{"compound": "metallic rhodium (Rh)", "space_group": "#225", "system": "substitutional Ge (Rh site) at the 1/2⟨110⟩ dislocation of edge character, 1/2⟨110⟩(111) slip system, dislocation line along ⟨112⟩, one defect every 9.3 Å along the dislocation", "method": "GGA-PBEsol", "Ge nearest-neighbour distance at the dislocation core [Å]": 2.48, "q_Löwdin(Ge) at the dislocation core [e]": -0.35, "distance of the lowest-energy site from the dislocation core centre [Å]": 3.8, "excess Voronoi volume of the lowest-energy site, evaluated in the undecorated dislocation core [%]": -2.2}
{"compound": "single N adatom on bare α-quartz SiO₂(0001), closed by siloxane bridges", "method": "r²SCAN+rVV10", "remark": "this method missed its lab check on barriers; the search for paths was incomplete; the adatom is metastable, as it's lower once it enters or rearranges the surface", "Ea for hopping along the fast-diffusion direction [eV]": 0.013, "activation energy for adatom hopping in the second easiest direction [eV]": 0.018}
{"compound": "sinoite (disilicon dinitride oxide)", "system": "C_N–N_O center, charge +2, atom: Si with 3 N at 1.65 to 1.76 Å and 1 C at 1.80 Å, 1.8 Å from the defect", "method": "r²SCAN ΔSCF", "remark": "such values missed their lab check; the frozen core may make Si's shifts 10 to 20% too large", "EB(Si 2p) − EB(Si 2p, perfect crystal) [eV]": 1.02, "initial-state component of the silicon 2p XPS chemical shift, referenced to the defect-free host [eV]": 1.45, "final-state contribution to the Si 2p core-level shift relative to the perfect crystal [eV]": -0.43}
{"compound": "monoclinic HfO2", "space_group": "P21/c", "system": "Al on Hf's site next to Sn on Hf's site, charge 0, spin 1/2, about C1 symmetry, nucleus: O with 1 Al at 1.85 Å and 2 Hf at 2.04 to 2.13 Å, 2.64 Å from the atom with the most spin", "method": "DD-PBE0 on HSE06 geometries", "remark": "a lower, rearranged state exists", "¹⁷O A_iso [MHz]": -6.65, "anisotropic part b of the ¹⁷O hyperfine interaction (A∥ = a_iso + 2b) [MHz]": -6.61, "nuclear quadrupole coupling constant of ¹⁷O [MHz]": -1.07, "Voronoi spin population of the atom [electrons]": 0.036}
{"compound": "cleavage of the Al–N bond by aqueous F⁻ in the Al(NH₂)₂(NH₃)-NHAl(NH₂)₂(NH₃) cluster model of AlN", "system": "1 M etchant, 3 more waters treated explicitly, bond from the metal to the incoming group forms first", "method": "LC-ωPBE-D3(BJ)/SMD//B3LYP-D4", "remark": "this method missed its lab check; the change with temperature is unreliable; the metal has fewer neighbors than in many solids, so may react far more easily than its film; the metal may hold too few waters; ωB97M-V's barriers on metals are below measured ones; forms with a further bridge, which can be much lower, were left out", "log10 of the per-bond transition state theory rate in s⁻¹ at 80 °C in 1 M etchant": 3.7}
{"compound": "dissociation of adsorbed SiHI₃ into adsorbed SiI₃ and H on the Co/Si-terminated CoSi₂(110) surface", "method": "rev-vdW-DF2", "remark": "this method missed its lab check; it probably has a faster way to split; the saddle is mainly another motion than the bond's breaking", "ETS − EIS, with the adsorbed reactant as initial state [eV]": 0.29, "apparent activation barrier, referenced to the gas-phase reactant [eV]": -0.81}
{"compound": "free-standing (211) slab of antipolar orthorhombic (Pbca) Hf₀.₅Zr₀.₅O₂ with 5 cation layers", "system": "uncapped, strained +1.5% along both in-plane axes, Hf and Zr each occupying every other cation plane, face indexed on a 10.0 × 5.2 × 5.1 Å lattice", "method": "r²SCAN+rVV10", "remark": "not checked against measurements; it may have no barrier to the lower form; only metastable", "effective coordination number CN_eff for cation plane 1, starting from the termination with the higher vacuum level": 5.6, "effective coordination number CN_eff for cation plane 2, starting from the termination with the higher vacuum level": 6.8, "effective coordination number CN_eff for cation plane 3, starting from the termination with the higher vacuum level": 6.8, "effective coordination number CN_eff for cation plane 4, starting from the termination with the higher vacuum level": 6.8, "effective coordination number CN_eff for cation plane 5, starting from the termination with the higher vacuum level": 5.6}
{"compound": "initially bare Ge(100), with buckled dimers (p(2×2)), after adsorbing 9.4 Cl per nm²", "system": "1.28 nm² cell", "method": "HSE06//r²SCAN+rVV10", "remark": "a rebuilt layer, which a real surface needn't reach; r2SCAN+rVV10 missed its lab check on level shifts", "vacuum level offset between the modified and unmodified surfaces (modified minus unmodified), referenced to the bulk-like region of the slab [eV]": 1.60}
{"compound": "dissociation of adsorbed SiH₃CH₃ into adsorbed CH₃ and SiH₃ on the Si-terminated (112) surface of tetragonal MoSi₂ carrying 16.9 F atoms per nm²", "system": "slab area 1.24 × 10⁻¹⁴ cm² per cell", "method": "rev-vdW-DF2", "remark": "this method missed its lab check on clean surfaces' barriers; the layer has a lower arrangement that the search missed; the surface itself rearranges; the layer rearranges into a higher form than its reference, and a lower one may exist; may include a further rebuilding of the surface", "apparent activation barrier, referenced to the gas-phase reactant [eV]": 3.28}
{"compound": "elemental silicon-I", "system": "Sb_Si–Se_Si center, most stable geometry for each charge state", "method": "HSE06 hybrid DFT", "remark": "the pair may not be bound; a charge isn't stable at this strain", "variation in defect formation energy with Fermi level at the top of the valence band, charge state +2, isotropic volume change of -1.5% [meV]": 168, "strain-induced change in formation energy of the defect in charge state +2 with the Fermi level at the valence band maximum, most favourable orientation, (001) biaxial strain of -2% [meV]": 446, "strain-induced change in formation energy of the defect in charge state +2 with the Fermi level at the valence band maximum, most favourable orientation, (001) biaxial strain of +2% [meV]": 35, "E_form(ε = -1%) − E_form(ε = 0), uniaxial σ ∥ [110], q = +2, EF = EV, lowest-energy orientation [meV]": 186, "E_form(ε = +1%) − E_form(ε = 0), uniaxial σ ∥ [110], q = +2, EF = EV, lowest-energy orientation [meV]": -17}
{"compound": "saturated GaN(101̄0) with one Ga–NH₂ bond per topmost Ga and one N–H bond per topmost N", "system": "band of the symmetric Si-C stretch of CH3 bonded to Si (one mode per cell) at the reacting site after the step N-H* + SiMe3(NMe2) → N-SiMe3* + HNMe2, computational cell 1.0 nm² in area", "method": "GGA-PBEsol", "remark": "another conformer than in r2SCAN+rVV10; the product may have lower forms", "mean internuclear distance r of the bonds taking part in the stretch [Å]": 1.880}
{"compound": "non-crystalline Ga-Zn oxide of metal composition Ga:Zn = 1:2", "system": "O atom (neighbours Ga at 1.83 Å (which has 4 O), Ga at 1.89 Å (4 O), Zn at 1.93 Å (4 O)), pristine structure from quench run 3, 1 eV line broadening, absolute energy scale set by the measured peak of ZnO", "method": "r²SCAN with a full core hole", "remark": "not checked against measurements; a learned potential made the glass", "O K-edge absorption intensity at the top of peak 1 of 3 (as a cross section) [Mb]": 0.88, "X-ray absorption cross-section σ at the 2nd of 3 O K-edge peaks [Mb]": 1.06, "peak absorption cross section σ_peak at the oxygen K edge (3rd peak out of 3) [Mb]": 0.41}